DFT results

We ran r2SCAN, without spin-orbit coupling, over all directions on Sr2SnS4 (Ama2) and found that its CBM effective mass is 0.56 m₀.

We ran HSE06 with spin-orbit coupling where it matters, over all directions on foordite SnNb2O6 and found that its CBM effective mass is 2.12 m₀.

When MgCdGe2P4 (I-4) is calculated with r2SCAN, without spin-orbit coupling, over all directions, the CBM effective mass is 0.39 m₀.

When Gd3GaO6 (Cmc21) (carriers: electrons) is calculated with HSE06 with spin-orbit coupling where it matters, over all directions (remark: without spin-orbit coupling), the CBM effective mass is 0.47 m₀.

We ran HSE06 with spin-orbit coupling where it matters, over all directions on Ba4Nb2O9 (P63/m) and found that its CBM effective mass is 1.11 m₀.

When Mg5SeS4 (R-3m) is calculated with r2SCAN, without spin-orbit coupling, over all directions, the CBM effective mass is 0.35 m₀.

When SrGaAsO (P63mc) is calculated with r2SCAN, without spin-orbit coupling, over all directions, the CBM effective mass is 0.14 m₀.

When Ca2SnO4 (Pbam) is calculated with HSE06 with spin-orbit coupling where it matters, over all directions, the CBM effective mass is 0.39 m₀.

When CaGa4O7 (C2/c) is calculated with HSE06 with spin-orbit coupling where it matters, over all directions, the CBM effective mass is 0.38 m₀.

We ran r2SCAN+rVV10, without spin-orbit coupling, over all directions on AgAl3As2Te2 (P-4m2) and found that its CBM effective mass is 0.42 m₀.

We ran r2SCAN+rVV10 on Sc3GaO6 (Ia-3) and found that its CBM effective mass is 0.49 m₀.

We ran r2SCAN meta-GGA on La4O4Se3 (Amm2) and found that its CBM effective mass is 0.27 m₀.

We ran r2SCAN+rVV10 on calcite-type InBO3 (R-3c) and found that its CBM effective mass is 0.45 m₀.

When ilmenite-type ZnTiO3 is calculated with r2SCAN meta-GGA, the CBM effective mass is 3.66 m₀.

When tetragonal KN3 (I4/mcm) is calculated with r2SCAN+rVV10, without spin-orbit coupling, over all directions, the CBM effective mass is 1.24 m₀.

When Ba2ZnO3 (C2/c) is calculated with HSE06 with spin-orbit coupling where it matters, over all directions, the CBM effective mass is 0.37 m₀.